With r2SCAN+rVV10, we obtain for initially bare amorphous HfO2, after adsorbing 2.5 HBr per nm² (1.20 nm² cell) (remark: a rebuilt layer, which a real surface needn't reach; from a provisional projection; one patch of a glass that a learned potential made) a bond-averaged H-O ICOHP for added H atoms with O coordination number 1 of -9.11 eV and a mean H-O bond order (ICOBI) for added H bonded to 1 O of 0.76.